Calculated properties

At the r2SCAN+rVV10 level, the reaction O-H* + Ru(acac)2(CO)2 → O-Ru(acac)(CO)2* + Hacac (Ru(acac)2(CO)2 = bis(acetylacetonato)dicarbonylruthenium) at a full inhibitor layer of (dimethylamino)trimethylsilane (bound by SiMe3(NMe2) + H* → SiC3H9* + C2H7N; 2.8 per nm²), less one molecule per cell, on amorphous SiO2 with 4.1 OH per nm² (1.45 nm² cell) (remark: not checked against measurements; one patch of a glass that a learned potential made; the slab has a lower form; the top may be a constrained point on the way into the layer) shows an ETS relative to the separated reactants of 0.79 eV and a ΔETS = ETS(with inhibitor) − ETS(without inhibitor), best site on each surface of 1.00 eV.
At the ωB97M-V//ωB97X-D3(BJ) level, the gas-phase dissociative ionization e⁻ + GeMe3(O2CH) → GeMe3⁺ + O2CH + 2 e⁻ (remark: not checked against measurements) shows a minimum energy thermochemically required for the reaction at 0 K of 10.85 eV.
At the r2SCAN ΔSCF level, an O atom (bonded to 1 Ti at 1.98 Å and 2 Zr at 2.04 to 2.17 Å; 2.5 Å from the defect's centre; 1.9 Å into the monoclinic ZrO2(010) from the electrode's outer plane) at an O vacancy (2.0 Å into the monoclinic ZrO2(010) from the electrode's outer plane) in a stack of (010)-oriented monoclinic ZrO2 between two (001)-oriented TiN electrodes with O added at an areal density of 5.5 nm⁻² (remark: atoms' shifts narrowly missed their lab check; one small model of the interface; includes a wider rearrangement of the stack; atoms move off their sites; the defect has rebonded away from its first site; the shift's zero is unsure by a few tenths of an eV) shows a ΔBE(O 1s) vs. the defect-free m-ZrO2(010) mean at 3–5.5 Å from the metal of -0.12 eV.
At the one-shot HSE06 on r2SCAN+rVV10 orbitals and geometries level, a substrate-free ZrO2 film with a thickness of 6 cation layers, cut parallel to the (011) plane of the polar Pca21 crystal (polar c axis, F⁻ adsorption on the positive face and F-for-O substitution on the negative face, 1 of each per 38 Å² surface cell) (remark: not checked against measurements; rough, as the bare film leaves this phase) shows an energy change ΔE on adding charges to the faces of the bare film by uptake of HF and loss of H2O (per pair, negative when favoured) of -1.463 eV.
According to B2GP-PLYP-D3(BJ)//ωB97X-D3(BJ), gaseous BFCl (name: chlorofluoroboron) (remark: not checked against measurements) has a first vertical ionization energy of 9.49 eV, a vertical electron affinity of 0.66 eV, an adiabatic electron affinity EA_ad of 1.25 eV and a vertical detachment energy (VDE) of the anion of 2.22 eV.
According to optB88-vdW//rev-vdW-DF2, SiI3CH2CHCH2(ads) on PtSi(011) (b < a < c setting) with outermost Si layer (remark: the same calculation in rev-vdW-DF2 missed its lab check) has a surface binding energy of the adsorbate, Eb (negative if bound) of -2.08 eV and an E_form using CH4, SiH4, HI and H2 gases as references of -1.37 eV.
According to HSE, an antimony-on-beryllium substitution in wurtzite BeO (No. 186) has a PL band width W(300 K) for hole capture by the 0 state of 0.86 eV.
At the optB88-vdW on rev-vdW-DF2 geometries level, an ordered monolayer of the phosphonic acid C10H6F17O3P (R-PO(OH)2 → RPO3* + H2, R = 1H,1H,2H,2H-perfluorodecyl) on bare Cu(100) surface (coverage 2.25 molecules nm⁻², 1 per surface cell) (remark: this kind of calculation missed its lab check; such changes were mostly too negative; noisy by about 0.05 eV) shows a coating-induced work function change of 1.44 eV.
At the HSE level, Sb on In's site beside a vacancy of Se in free-standing monolayer InSe (remark: such values missed their lab check) shows a transition level ε(-1/0) measured from the VBM of 1.67 eV, a transition level ε(-1/0) measured down from the CBM of 0.59 eV, a charge-state transition energy E(0/-1) on the absolute vacuum scale of -4.76 eV, a transition level ε(-2/-1) measured from the VBM of 2.28 eV, a transition level ε(-2/-1) measured down from the CBM of -0.01 eV and a charge-state transition energy E(-1/-2) on the absolute vacuum scale of -4.16 eV.
At the r2SCAN+rVV10 level, SiHMe3 adsorbed on Ge(100)-(2×1), with one H on each dimer atom (molecular adsorption, coverage 0.78 nm⁻²) shows a total Bader charge summed over the adsorbate atoms, net of nuclear charge of -0.02 e and a shift in the local vacuum level above the surface upon adsorption of -0.16 eV.
At the CCSD(T)//ωB97X-D3(BJ) level, the gas-phase dissociative electron attachment e⁻ + IrS3 → IrS2 + S⁻ (remark: not checked against measurements; some of this molecule's thresholds have a large triples correction) shows a minimum energy thermochemically required for the reaction at 0 K of 1.77 eV.
According to B3LYP-D4/C-PCM with no outer waters, [TeO(HO2)2(OH)3]- (solvent: water) (octahedral, singlet, ligand bound by 2 O, protonated at O ×2; ligand, in any protonation state: peroxide) has a distance from the most positive H to its bonded O atom of 0.977 Å, an E_ZPE of 201.3 kJ/mol and a number of atoms directly bonded to the tellurium atom of 6.
At the scalar-relativistic Hartree-Fock level, an isolated neutral As–Re atom pair (lowest potential curve found, separated-atom asymptote set to zero) (remark: not checked against measurements) shows an E_int at R = 0.8 Å of 500.2 eV and an E_int at R = 0.9 Å of 308.6 eV.
At the ωB97M-V//ωB97X-D3(BJ) level, the gas-phase dissociative ionization e⁻ + [CuBr]2 → CuBr⁺ + CuBr + 2 e⁻ (remark: not checked against measurements) shows a minimum energy thermochemically required for the reaction at 0 K of 11.73 eV.
At the scalar-relativistic CCSD(T) level, an isolated pair of neutral Ar and Sb atoms (lowest electronic state found, classical scattering by the repulsive part of the potential, by centre-of-mass energy) (remark: not checked against measurements) shows a transport cross section at 100 eV of 4.73 Å², a transport cross section at 300 eV of 2.76 Å², a transport cross section at 1000 eV of 1.40 Å² and a transport cross section at 3000 eV of 0.683 Å².
According to CCSD(T)//ωB97X-D3(BJ), the reaction GeCl(OH)2(g) → Ge(OH)2(g) + Cl(g) (remark: not checked against measurements) has a bond dissociation energy (BDE) at 0 K of 1.78 eV.